1. NbMoW2Te8 (Pm): r²SCAN+D3(BJ)-ATM (remark: doubtful: it includes the strain energy of another functional's geometry) energy of mixing from NbW3Te8 and NbMo3Te8 in the Pm structure 0.564 meV/atom